BiSb3O8 (C2, No. 5), +1% biaxial strain in the (001) plane by HSE06 -> calculated band gap 3.69 eV
Rb2Au2HfS4 (C222, No. 21), on the lattice of Rb2Ag2HfS4 by PBEsol (remark: without LO-TO splitting) -> highest zone-center phonon 354 cm⁻¹
Sc2GeS4 (R-3m, No. 166) by r2SCAN+D3(BJ) (remark: without LO-TO splitting) -> highest zone-center phonon 378 cm⁻¹
LaPdGaAl (R3m, No. 160) by PBEsol -> formation energy -0.72 eV per atom
MgZn4Se3Te2 (R3m), -2% biaxial strain in the (0001) plane by PET-OMat-S (machine-learned potential) -> lowest optical phonon at the zone centre (negative if imaginary) 19.72 cm⁻¹
AlInGa4PAs5 (Pmm2, No. 25) by PBEsol -> electron effective mass 0.04 electron masses
Al2SiTe (I-42d, No. 122), +2.25% shear strain between [001] and [100] by LDA -> calculated smallest direct gap 0.853 eV
BaAgAl3 (I4mm, No. 107) by PBEsol -> formation energy -0.27 eV per atom